According to DFT-r2SCAN, ZrO₂ in space group Pca2₁ (No. 29) ((001)-oriented film under +3% epitaxial (biaxial) strain, coherent switching in which polar and spacer layers interchange) (remark: not checked against measurements) has a polarization switching barrier of 3.6 meV per formula unit and a half the switched polarization along c of 36.8 μC/cm².

According to r²SCAN-D4//PBE0-D3(BJ), the gas-phase reaction SiCl4(NMe3) → SiCl4 + NMe3 (remark: not checked against measurements; a ligand is only loosely held) has a bond dissociation enthalpy (BDE) at 298 K of 16.3 kJ/mol.

According to BEEF-vdW on rev-vdW-DF2 geometries, an ordered monolayer of the carboxylic acid C5H10O2 (R-COOH → RCOO* + ½ H2, R = butyl) on bare Mo(110) surface (4.09 × 10¹⁴ molecules/cm², 2 per cell) (remark: this kind of calculation missed its lab check; such changes were mostly too negative; a carboxylate has bent over, and binds through its carbon too) has a ΔWF upon coating of -0.63 eV.

According to LAK on r²SCAN geometries, an O atom (neighbours Ga at 1.84 Å (which has 4 O), Zn at 1.94 Å (4 O), In at 2.06 Å (5 O); 2.64 Å from the defect) at an O vacancy holding one H (charge +1; as H on metal; the missing O was bonded to 1 In and 3 Zn; nearest metals Zn at 1.9 Å, Zn at 1.9 Å, Zn at 2.3 Å, In at 2.4 Å and Ga at 3.6 Å) in a-InGaZnO₄ cooled at a rate of 270 × 10¹² K/s (remark: such values missed their lab check; a learned potential made the glass) has a ¹⁷O NMR quadrupolar coupling parameter C_Q of 6.14 MHz and a ηQ of 0.43.

At the CCSD(T)//ωB97X-D3(BJ) level, the gas-phase ion-pair formation e⁻ + SiMe3(NEt2) → SiMe3⁻ + NEt2⁺ (rearranged) + e⁻ (remark: not checked against measurements) shows a thermochemical onset at 0 K of 8.30 eV.

At the ωB97X-D3(BJ) level, the product complex of the gas-phase ligand exchange Ni(CH2CHCH2)Cp + SiH2Cl2 → NiHCp + SiHCl2CH2CHCH2 (spin singlet) shows an entropy relative to the separated reactants at 298 K and 1 bar of -176.1 J/(mol K) and a net Hirshfeld charge on the first reactant moiety of 0.03 e.

At the rev-vdW-DF2//r²SCAN+rVV10 level, the reaction Hf(CH3COO)* + 3 F* → Hf vacancy + HfF3(CH3COO)(g) at a top Hf atom (originally bonded to 6 F) on HfF₄ surface with (100) orientation (surface unit cell of 1.52 nm²) (remark: not checked against measurements) shows a desorption energy of the etching product of 3.44 eV.

At the ωB97M-V//r²SCAN+rVV10 level, the reaction O-H* + O-SiHCl2* → (O)2SiHCl* + HCl (later ligand exchange; following O-H* + SiHCl3 → O-SiHCl2* + HCl; the grafted Si is bonded to one O of the surface) on hydroxylated (0001) surface of α-Al₂O₃ with a bridging OH density of 15.3 nm⁻² (surface cell area 1.37 nm²) (remark: r2SCAN+rVV10 missed its lab check on barriers) shows a forward reaction barrier, Ea,fwd of 0.49 eV, a reverse reaction barrier relative to the adsorbed product state of 0.20 eV and an overall kinetic barrier for reaction and desorption (largest cumulative climb between any state and a later one) of 0.59 eV.

According to PBE0-D3(BJ)//ωB97X-D3(BJ), the gas-phase dissociative ionization e⁻ + BCl3(py) → BCl3⁺ + pyridine + 2 e⁻ (py: pyridine) (remark: not checked against measurements) has a thermochemical onset at 0 K of 12.40 eV.

According to ωB97M-V//ωB97X-D3(BJ), gaseous Mo(tBu)Cl5 (name: (tert-butyl)pentachloromolybdenum) has a Cl 3p weight in the hole orbital created by vertical ionization of 39 %, a Mo 4d weight in the hole orbital created by vertical ionization of 28 %, a C 2p weight in the hole orbital created by vertical ionization of 24 %, a H 1s weight in the hole orbital created by vertical ionization of 6 % and a hole-orbital RMS radius (vertical ionisation) of 2.2 Å.

At the ωB97M-V//ωB97X-D3(BJ) level, gaseous Pt(O2CH) (name: (formato)platinum) shows a spin multiplicity of the ground state of 2.

According to HSE06 on r²SCAN geometries, a Zn atom (bonded to 5 O at 1.93 to 2.30 Å) in a-InZnO (In:Zn = 2:1) (quenched sample no. 1, free of defects) (remark: such values missed their lab check; a learned potential made the glass) has a C_Q(⁶⁷Zn) of 24.3 MHz.

According to r²SCAN on HSE06 geometries, a substitutional N impurity (NSi) in Si (charge 0, spin 1/2, about C3v symmetry, nucleus: Si with 4 Si at 2.35 Å, 3.73 Å from the atom with the most spin, mean of 3 alike) has a Voronoi atomic spin population ρ of 0.034 electrons.

At the PBE0-D4//rev-vdW-DF2 level, solid In(C5H15N2Si)3 (C5H15N2Si has SMILES CN(C)[N-][Si](C)(C)C) (crystalline molecular solid, P1̄ symmetry, primitive-cell Z = 4) (remark: the same calculation in rev-vdW-DF2 missed its lab check on differences between like compounds) shows an energy of sublimation in the static-lattice approximation of 111.0 kJ/mol, a sublimation enthalpy at 298 K from the static energy with a −2RT correction of 106.0 kJ/mol and a change in D4 dispersion energy on sublimation (static, gas minus crystal) of 130.7 kJ/mol.

At the B3LYP-D4/C-PCM level, the aqueous cleavage of the Si-O bond of SiF3-OAs(OH)2 (a cluster model of arsenic-doped oxide) by F⁻ (3 further explicit waters, etchant at 1 mol/L, associative path) (remark: this method missed its lab check) shows a Gibbs energy change at 25 °C on going from the structure at the foot of the ωB97M-V barrier to the one at its top of 35.4 kJ/mol.

At the transition-state theory with Eckart tunneling on PW6B95-D3(BJ)//ωB97X-D3(BJ) level, the gas-phase reaction HfCl4 + cyclo[OSiH2OSiH2OSiH2] → Hf(OSiH2OSiH2OSiH2Cl)Cl3 (second reactant: a molecular model of a siloxane ring of three Si; surface modeled: silica) (remark: not checked against measurements) shows a base-10 logarithm of the limiting high-pressure rate constant k∞ in cm³ molecule⁻¹ s⁻¹ at 100 °C of -20.3, a base-10 logarithm of the limiting high-pressure rate constant k∞ in cm³ molecule⁻¹ s⁻¹ at 200 °C of -19.0, a base-10 logarithm of the limiting high-pressure rate constant k∞ in cm³ molecule⁻¹ s⁻¹ at 300 °C of -18.1 and a base-10 logarithm of the limiting high-pressure rate constant k∞ in cm³ molecule⁻¹ s⁻¹ at 400 °C of -17.5.

According to HISS, V_Ge near the fully strained Si₀.₅Ge₀.₅/Si(001) heterointerface (7.8 Å into the Si0.5Ge0.5 from interface 1, at a site bonded to 2 Ge + 2 Si, Fermi level at the VBM of Si0.5Ge0.5, against Ge) (remark: one site in one model; not checked against measurements) has a formation energy for a defect charge of -2 of 5.15 eV.

At the HSE06 ΔSCF level, an O atom (bonded to 1 H at 1.01 Å, 1 Ga at 1.97 Å and 2 In at 2.17 to 2.42 Å; bonded to the added H; 4.1 Å into the amorphous InGaZnO4 from the interface) at Sn on Ga's site with added H (charge +2; 3.1 Å into the amorphous InGaZnO4 from the interface) in a stack of a-SiO₂/a-InGaZnO₄ stack (remark: atoms' shifts narrowly missed their lab check; one small model of the interface) shows an O 1s core-level shift (CLS) referenced to the same atom in the defect-free cell of 2.35 eV.

At the RPBE level, the Al adatom on the Al/Au-terminated (101̄) surface of P21/m AuAl (ideally cut slab, termination of lowest surface energy, bulk cell with β = 92°) (remark: not checked against measurements; may depend on the cell's size; this ideal face wouldn't be stable in equilibrium) shows an effective formation energy, measured from the perfectly stoichiometric bulk crystal at 300 °C of -0.10 eV.

At the HSE06 on r²SCAN geometries level, an O atom (bonded to 2 In and 1 Zn; to 2 In and 2 Zn without the defect; 2.84 Å from the defect) at interstitial H (charge -1; as H on metal; nearest metals Zn at 1.7 Å, Zn at 1.8 Å, Zn at 2.7 Å, Zn at 3.1 Å and Zn at 3.2 Å) in amorphous In-Ga-Zn oxide (In:Ga:Zn = 5:1:6) (remark: such values missed their lab check; a learned potential made the glass; usually not the lowest form at this charge; the sign means little, as η is near 1) shows a ¹⁷O NMR quadrupolar coupling parameter C_Q of 3.91 MHz.

According to HISS, a N interstitial (Nᵢ) in monoclinic Ga₂O₃ (total magnetization (μB): 1 for q = 0, 0 for q = -1, metastable minimum for q = -1) (remark: this method missed its lab check) has a trap level Et − Ev (0/-1) of 4.46 eV and a trap depth Ec − Et (0/-1) of 0.93 eV.

According to ωB97M-V//ωB97X-D3(BJ), gaseous AlCl(NH2)2 (name: diamidochloroaluminium) (remark: the ion is at best metastable) has a r.m.s. radius of the attached electron's orbital in the geometry-optimised anion of 2.3 Å.

According to RPBE on rescaled PBEsol geometries, a (113)-oriented surface of NiSi₂ (fluorite structure, unreconstructed, terrace ending in a whole Si-Ni-Si layer, vicinal to (111), lowest-energy edge termination in PBEsol at midway chemical potentials, whose least coordinated atom is Si with 5 neighbours, stoichiometric) (remark: not checked against measurements) has a specific surface energy of 1.1 J/m^2.

According to vdW-DF2, AsH₃(ads) on bare cubic-phase TaN(100), distorted (coverage 0.65 per nm², reacted: split into AsH2 (on Ta) and H (on Ta), 1 As-H bond opened) (remark: the same calculation in r2SCAN+rVV10 missed its lab check; the thin slab distorts; the surface is metastable, as it has a lower form; other products may be lower) has a reaction energy for chemisorption from the gas, with reaction at the surface (negative = exothermic) of -1.69 eV.